{"formula": "monoclinic LaLu5N6", "sg": "C2/m", "xc": "r2SCAN", "average distance d_avg from Lu to the 6 nearest atoms [Å]": 2.403}
{"formula": "orthorhombic Lu2Sc2CS3", "sg": "Cmmm", "xc": "r2SCAN", "average distance d_avg from Lu to the 6 nearest atoms [Å]": 2.609}